{"formula": "TiNbC2", "sg": "R-3m", "xc": "PBEsol", "net moment [μB per atom]": 0.00}
{"formula": "V₄FeNiO₁₂", "sg": "C2/m", "xc": "r2SCAN", "net moment [μB per atom]": 0.00}
{"formula": "TiFe₃O₈", "sg": "Immm", "xc": "r2SCAN", "net moment [μB per atom]": 0.00}
{"formula": "Al₂Cu₉Y₃", "sg": "Immm", "xc": "r2SCAN", "net moment [μB per atom]": 0.00}
{"formula": "Lu2Mn3Si5", "sg": "P4/mnc", "xc": "r2SCAN", "remark": "the magnetic order is undecided", "net moment [μB per atom]": 0.17}
{"formula": "NbNaO₂F₂", "sg": "P2₁/c", "xc": "r2SCAN+rVV10", "net moment [μB per atom]": 0.00}
{"formula": "SnLi₂", "sg": "Cmcm", "xc": "r2SCAN", "net moment [μB per atom]": 0.00}
{"formula": "SnTi₂PbO₆", "sg": "Amm2", "xc": "r2SCAN+U", "net moment [μB per atom]": 0.00}
{"formula": "orthorhombic TcSrO₃", "xc": "r2SCAN", "net moment [μB per atom]": 0.00}
{"formula": "Ti₄Ca₂₃SrO₃₂", "sg": "Cmmm", "xc": "r2SCANh", "net moment [μB per atom]": 0.00}
{"formula": "Hf₁₅CrN₈", "sg": "Imm2", "xc": "r2SCAN", "net moment [μB per atom]": 0.00}
{"formula": "Bi₈Ga₁₅MnP₈", "sg": "C2", "xc": "r2SCAN+rVV10", "net moment [μB per atom]": 0.13}